Calculated properties

4H-SiC [P63mc], Si on C's site next to interstitial F, on the hexagonal site of C, net spin 1 μB at charge 0 and 0 μB at charge -1; r²SCAN (remark: one charge is never the lowest (negative U)); mass-weighted displacement ΔQ between charge states 0 and -1: 1.44 amu^½ Å; largest shift in atomic position between the relaxed 0 and -1 charge states: 0.21 Å